Computed values

Formula, Symmetry, Case, lab value, Theory, Remark, Result
CaMg2Bi2, P-3m1, "(0001) surface, 22.8 Å film", -, PBE0@PBE, -, CBM depth below vacuum 2.57 eV
CoNiSi4, #59, "(100) surface plane, film 7.6 angstroms in thickness", -, PBE, -, mean distance to the closest neighbouring atom 2.321 angstrom; vertical distance between the film's topmost and bottommost nuclei 5.857 angstrom; shortest interatomic distance d_min 2.296 angstrom
ScInN2, #31, "neutral interstitial lithium (Li_i), supercell size: 32 atoms", -, LAK, -, calculated maximum gap around the Fermi energy 2.124 eV; calculated energy gap between occupied and unoccupied states 0.000 eV
Cd2PCl, #156, -, -, SevenNet-0+D3(BJ) (machine-learned potential), -, average volume per atom 28.1 Å³ per atom
PbSnTe2, P-1, "neutral Pb vacancy, 32-atom cell, from the pure elements", -, r²SCAN, doubtful: it includes the strain energy of another functional's geometry, formation enthalpy 1.34 eV
Cd3Zn3S5Se, P3m1, "neutral Cd vacancy (site 2 of 3), 36-atom cell", -, HSE06, "doubtful: the moment doesn't fit the electron count, so bands are partly filled on this k-mesh", calculated maximum gap around the Fermi energy 1.978 eV; calculated energy gap between occupied and unoccupied states 0.000 eV; total magnetic moment per cell 0.502 μB; maximum spin magnetic moment on a single atom 0.123 μB
WMoC, P21212, "(010) surface, 5.2 Å film", -, PBE, -, mean distance to the closest neighbouring atom 2.075 angstrom; vertical distance between the film's topmost and bottommost nuclei 3.791 angstrom; shortest interatomic distance d_min 2.067 angstrom
TiNb, I41/amd, "(110) surface, 6.8 Å film", -, PBE, -, "near-Fermi-level density of states (DOS, window half-width ≈ 0.2 eV) 1.580 states/eV per atom"
Hf6C5, #12, -, -, PET-OMAD-S (machine-learned potential), -, formation energy from the elements -0.97 eV per atom
In5NAs4, R3m, "(11-20) surface, 8.5 Å film", -, LDA, -, CBM depth below vacuum 4.60 eV
Hf7ZrC8, #123, "neutral carbon vacancy (VC) (site 2 of 4), supercell size: 32 atoms", -, PBE, -, "near-Fermi-level density of states (DOS, window half-width ≈ 0.4 eV) 0.190 states/eV per atom"
B2NP, #160, "(11-20) surface plane, film 8.7 angstroms in thickness", -, HSEsol, -, CBM depth below vacuum 4.21 eV
ScAl2In3N6, #12, -, -, PBEsol, -, harmonic mean of the directional hole effective masses 0.515 m_e; GH 123.6 GPa; Young's modulus (Voigt–Reuss–Hill average) 309.6 GPa
Ga2PAs, #115, "(100) surface plane, film 9.8 angstroms in thickness", -, PBEsol+D3, -, VBM depth below vacuum 4.96 eV
cubic WO3, -, "neutral interstitial argon (Ar_i), supercell size: 32 atoms", -, r²SCAN, -, greatest distance moved by any host atom 0.051 angstrom
wurtzite InSb, -, "(11-20) surface plane, film 11.4 angstroms in thickness", InSb (F-43m): ionisation energy 4.9 eV, r²SCAN, -, VBM depth below vacuum 4.89 eV